GGA-PBE gives the PtPdSi2 (010) surface (P21/m, monoclinic) (3.6 Å thick) a vacuum work function of 4.91 eV.
GGA-PBE predicts that a (10-10)-oriented film of ZrN (thickness ≈ 8 Å) has a vacuum work function of 3.41 eV.
HSE gives the NbTe4 (110) surface (P4/mcc, tetragonal) (18.4 Å thick) a vacuum work function of 3.62 eV.
r²SCAN predicts that the ZrTi2N3 (10-10) surface (P-3m1, trigonal) (8.0 Å thick) has a vacuum work function of 4.04 eV.
GGA-PBE predicts that the PtCu2Al2 (001) surface (C2/m, monoclinic) (4.5 Å thick) has a vacuum work function of 4.07 eV.
GGA-PBEsol predicts that the (11-20) surface of Ti3AlN4 (P3m1) (4.8 Å film) has a vacuum work function of 3.41 eV.
r²SCAN+rVV10 gives the LaRu2P2 (101) surface (I4/mmm, tetragonal) (3.8 Å thick) a vacuum work function of 4.45 eV.
LDA gives the YSc (11-20) surface (P-6m2, hexagonal) (6.9 Å thick) a vacuum work function of 3.12 eV.
r²SCAN+rVV10 predicts that a sheet of CoMoS2Se2 (Cm) (1 layer) has a vacuum work function of 5.22 eV.
r²SCAN+D3(BJ) gives a nanosheet of 1T-TiSe2 (layer count 1) (remark: doubtful) a vacuum work function of 5.40 eV.
GGA-PBE gives the Cd2P3I (001) surface (C2/c, monoclinic) (14.7 Å thick) a vacuum work function of 4.89 eV.
GGA-PBEsol predicts that the Ni3Te2 (010) surface (P21/m, monoclinic) (3.7 Å thick) has a vacuum work function of 4.72 eV.
GGA-PBE predicts that the (001) surface of Ru2Ni2Cu (C2/m) (10.8 Å film) has a vacuum work function of 5.06 eV.
PW91 predicts that the TaGe2Sb (11-20) surface (R3m, rhombohedral) (5.5 Å thick) has a vacuum work function of 4.38 eV.
r²SCAN predicts that a nanosheet of TaWS2Se2 (Cm, monoclinic) (2-layer slab) (remark: doubtful) has a vacuum work function of 5.90 eV.
GGA-PBE gives the Pd5Ni (10-10) surface (P-3m1, trigonal) (4.8 Å thick) a vacuum work function of 5.08 eV.